crystal, case, theory, remark, barrier to migrate 10 Å from its lowest site [eV]
an extra Rh atom in amorphous GeSe, "charge +1, mean over cells", HSE06 on r2SCAN geometries, not checked against measurements; a learned potential made the glass; a saddle is unconfirmed, 2.32
an extra Y atom in amorphous Si2N2O, "charge +1, mean over cells", DD-PBE0 on r2SCAN geometries, "not checked against measurements; a learned potential made the glass; the guest binds to a flaw of the glass in some cells; a lower path may be missing; the glass settles at the lowest site, which raises the barrier", 4.84
interstitial Pt in a-SiN:H with 20 at.% H, "charge 0, mean over cells", HSE06 on r2SCAN geometries, not checked against measurements; the glass is a bond-switching model, 3.32
an extra Sr atom in amorphous SiBCN with 8% H, "charge 0, mean over cells", HSE06 on r2SCAN geometries, not checked against measurements; the glass is a bond-switching model; the guest binds to a flaw of the glass in some cells, 2.59
amorphous In₂O₃ with one added W atom, "charge +6, mean over cells", r2SCAN+rVV10 on r2SCAN geometries, not checked against measurements; a learned potential made the glass; a saddle is unconfirmed; a lower path may be missing, 6.81
amorphous AlN with one added Ag atom, "charge +1, mean over cells", HSE06 on r2SCAN geometries, not checked against measurements; a learned potential made the glass; a lower path may be missing, 2.82
amorphous InGaZnO₄ with one added Fe atom, "charge +3, mean over cells", DFT (r2SCAN), not checked against measurements; a learned potential made the glass, 2.58
amorphous La₂Si₂O₇ with one added Mg atom, "charge +2, mean over cells", HSE06 on r2SCAN geometries, "not checked against measurements; a learned potential made the glass; a lower path may be missing; the glass settles at the lowest site, which raises the barrier", 3.00
amorphous GeS₂ with one added Mo atom, "charge 0, mean over cells", DFT (r2SCAN), not checked against measurements; a learned potential made the glass; a saddle is unconfirmed; the guest binds to a flaw of the glass in some cells; a lower path may be missing, 2.58
amorphous La₂Hf₂O₇ with one added Ru atom, "charge +1, mean over cells", PBEsol on r2SCAN geometries, not checked against measurements; a learned potential made the glass; a lower path may be missing, 2.01
amorphous Si₂N₂O with one added Sn atom, "charge 0, mean over cells", DD-PBE0 on r2SCAN geometries, not checked against measurements; a learned potential made the glass; the guest binds to a flaw of the glass in some cells; an electronic state is unsure, 4.43
an extra Rh atom in amorphous Na2Si2O5, "charge +1, mean over cells", HSE06 on r2SCAN geometries, not checked against measurements; a learned potential made the glass, 2.49
extra gold atom in CH₂-bridged organosilicate glass (SiCOH) with a CH₂ bridge fraction of 0.25, "charge 0, mean over cells", DD-PBE0 on r2SCAN geometries, not checked against measurements; the glass is a bond-switching model, 0.68
extra tungsten atom in CH₂-bridged organosilicate glass (SiCOH) with a CH₂ bridge fraction of 0.25, "charge +1, mean over cells", PBEsol on r2SCAN geometries, not checked against measurements; the glass is a bond-switching model; an electronic state is unsure; a lower path may be missing; charge or spin leaves the guest in some cells; a saddle is unconfirmed, 4.57
an extra Co atom in amorphous ZrO2, "charge +1, mean over cells", HSE06 on r2SCAN geometries, not checked against measurements; a learned potential made the glass, 2.08
amorphous LaAlO₃ with one added Ti atom, "charge +4, mean over cells", HSE06 on r2SCAN geometries, not checked against measurements; a learned potential made the glass; a lower path may be missing, 4.18
amorphous SrTiO₃ with one added Mg atom, "charge +2, mean over cells", r2SCAN+rVV10 on r2SCAN geometries, not checked against measurements; a learned potential made the glass, 2.13
amorphous TiSi₂O₆ with one added Rh atom, "charge 0, mean over cells", PBEsol on r2SCAN geometries, not checked against measurements; a learned potential made the glass, 1.17
"interstitial metal atom, Ta, in organosilicate low-k dielectric (SiCOH) with [CH3]/[Si] = 2/3", "charge 0, mean over cells", PBEsol on r2SCAN geometries, not checked against measurements; the glass is a bond-switching model; a saddle is unconfirmed; a lower path may be missing; an electronic state is unsure; charge or spin leaves the guest in some cells, 5.70
amorphous Al₃O₃N with one added W atom, "charge 0, mean over cells", DFT (r2SCAN), not checked against measurements; a learned potential made the glass; charge or spin leaves the guest in some cells; an electronic state is unsure; a lower path may be missing, 4.43